IrCo3Si4 (space group R3), +1.5% shear strain between [0001] and [1-100] by revPBE => energy relative to the unstrained cell 0.756 meV/atom, shear stress 1.481 GPa